First-principles data

Crystal & System & Method & Remark & Bonded O–H distance [Å] & Bonded O–Zn distance [Å] & Oxygen–magnesium bond distance to the adsorbate [Å] & Length of the hydrogen bond accepted from oxygen, measured between H and the acceptor [Å] \\
\hline
hydroxylated hexagonal (wurtzite) ZnO(10-10) with terminal OH at 3.0, bridging OH at 3.0 and H2O at 3.0 per nm² & surface O atom (bonded to H and Zn, and to Mg of the adsorbate; accepting an H bond from O; 0.1 Å below the adsorbate-free surface's top heavy atom) beside the adsorbed product of the step O-H* + MgCp2 → O-Mg(C5H5)* + CpH, at a coverage of 0.75/nm² & r2SCAN+rVV10 & the product may have lower forms & 0.96 & 1.98 & 2.15 & 1.75 \\